{"compound": "SrPdBi", "space_group": "F-43m", "method": "r²SCAN+rVV10", "atomic volume [A^3/atom]": 28.0}